Q: What does r²SCAN+U give for K4CaPu3O8 (space group R-3m)?
A: The saturation magnetisation μ_0M_s is 0.60 T and the spin polarization ratio at the Fermi level is 100 %.

Q: What does r²SCAN+rVV10 give for Rb3Ac3NpS8 (space group R-3m)?
A: The saturation magnetisation μ_0M_s is 0.070 T.

Task: estimate the r2SCAN meta-GGA result for Sc2MnCo3 (space group P63/mmc).
Answer: saturation magnetisation μ_0M_s 0.86 T and spin polarization ratio at the Fermi level -41 %

Q: What does r²SCAN+U give for CaBiCr2O6 (space group Pmn21)?
A: The saturation magnetisation μ_0M_s is 0.53 T and the spin polarization ratio at the Fermi level is 100 %.

Q: What does r2SCAN meta-GGA give for Gd3Cu2Ge4 (space group C2/m)?
A: The saturation magnetisation μ_0M_s is 1.40 T and the spin polarization ratio at the Fermi level is 23 %.

Task: estimate the r2SCAN meta-GGA result for V6CrGe (space group Pm-3).
Answer: saturation magnetisation μ_0M_s 0.012 T and spin polarization ratio at the Fermi level 21 %

Q: What does r2SCAN meta-GGA give for SrPb2OsO6 (space group P21/c)?
A: The saturation magnetisation μ_0M_s is 0.15 T and the spin polarization ratio at the Fermi level is 100 %.

Q: What does r2SCAN meta-GGA give for Y3Rh2Ir (space group P4/mmm)?
A: The saturation magnetisation μ_0M_s is 0.019 T and the spin polarization ratio at the Fermi level is -2 %.

Q: What does r2SCAN meta-GGA give for TlMnTc2O8 (space group C2/m)?
A: The saturation magnetisation μ_0M_s is 0.23 T and the spin polarization ratio at the Fermi level is -100 %.

Q: What does r2SCAN meta-GGA give for LaNi3 (space group R-3m)?
A: The saturation magnetisation μ_0M_s is 0.057 T and the spin polarization ratio at the Fermi level is -53 %.

Task: estimate the r²SCAN+rVV10 result for K3Ce2PuSe6 (space group C2/m).
Answer: saturation magnetisation μ_0M_s 0.22 T

Q: What does r2SCAN meta-GGA give for Ni2Pt3Cu (space group P4/mmm)?
A: The saturation magnetisation μ_0M_s is 0.43 T and the spin polarization ratio at the Fermi level is -57 %.

Task: estimate the r2SCAN meta-GGA result for V2RuIr (space group P21/m).
Answer: saturation magnetisation μ_0M_s 0.12 T and spin polarization ratio at the Fermi level -34 %

Task: estimate the r²SCAN+rVV10 result for Bi6MnSe10 (space group R-3m).
Answer: saturation magnetisation μ_0M_s 0.12 T

Task: estimate the r2SCAN meta-GGA result for Zr2Co4P3 (space group P-62m).
Answer: saturation magnetisation μ_0M_s 0.054 T and spin polarization ratio at the Fermi level 81 %

Task: estimate the r²SCAN+rVV10 result for CsPdPaTe3 (space group P21/m).
Answer: saturation magnetisation μ_0M_s 0.012 T and spin polarization ratio at the Fermi level 85 %

Q: What does r²SCAN+U+rVV10 give for NaBiVCl6 (space group P-31c)?
A: The saturation magnetisation μ_0M_s is 0.15 T.

Task: estimate the r2SCAN meta-GGA result for HfMnCo4 (space group F-43m).
Answer: saturation magnetisation μ_0M_s 1.44 T and spin polarization ratio at the Fermi level -62 %

Q: What does r2SCAN meta-GGA give for ScHf4NbSi4 (space group P4/m)?
A: The saturation magnetisation μ_0M_s is 0.048 T and the spin polarization ratio at the Fermi level is 6 %.

Task: estimate the r²SCAN+rVV10 result for Tl4Ce3ScS8 (space group R-3m).
Answer: saturation magnetisation μ_0M_s 0.082 T

Q: What does r²SCAN+U give for Cs2ThPu3O12 (space group R-3)?
A: The saturation magnetisation μ_0M_s is 0.20 T.

Task: estimate the r²SCAN+U result for NiV3(PO4)4 (space group Pm).
Answer: saturation magnetisation μ_0M_s 0.30 T

Task: estimate the r²SCAN+rVV10 result for RbBa2PuBr8 (space group Pmmm).
Answer: saturation magnetisation μ_0M_s 0.14 T

Q: What does r²SCAN+U give for A-site-ordered perovskite Cu3Mn4ThO12?
A: The saturation magnetisation μ_0M_s is 0.64 T and the spin polarization ratio at the Fermi level is 100 %.
Experimentally, it has a saturation moment per atom of 0.45 μB.